compound  system  method  remark  result
unsupported 6-cation-layer ZrO2 (110) slab cleaved from the tetragonal P42/nmc phase  indexed using lattice parameters 3.6, 3.6 and 5.2 Å, applied biaxial strain of +1.5%, nothing adsorbed, symmetry-restricted geometry  r²SCAN+rVV10  not checked against measurements; keeps its phase only while its symmetry is held  cation layer 1–2 spacing (surface layer = 1, avg. of both sides) 2.581 Å; cation layer 2–3 spacing (surface layer = 1, avg. of both sides) 2.555 Å; cation layer 3–4 spacing (surface layer = 1, avg. of both sides) 2.546 Å
unsupported (001) nanosheet comprising 6 cationic layers of orthorhombic Pca21-Hf0.5Zr0.5O2  polar axis ∥ c, alternating Hf/Zr planes, 1 HF added per face per 26 Å², +/− faces from as-cut P  r²SCAN+rVV10  not checked against measurements; the film left that phase as it relaxed, and what it became depends on the search  cation interlayer distance d_1,2, counted from the positive polar face 2.310 Å; cation interlayer distance d_2,3, counted from the positive polar face 2.834 Å; cation interlayer distance d_3,4, counted from the positive polar face 2.304 Å; cation interlayer distance d_4,5, counted from the positive polar face 2.834 Å; cation interlayer distance d_5,6, counted from the positive polar face 2.310 Å
unsupported (100) nanosheet comprising 6 cationic layers of orthorhombic Pca21-HfO2  c as the polar axis, biaxial strain of +1.5%, no adsorbates  r²SCAN+rVV10  not checked against measurements; it may have no barrier to the lower form; only metastable  cation layer 1–2 spacing (surface layer = 1, avg. of both sides) 2.622 Å; cation layer 2–3 spacing (surface layer = 1, avg. of both sides) 2.614 Å; cation layer 3–4 spacing (surface layer = 1, avg. of both sides) 2.605 Å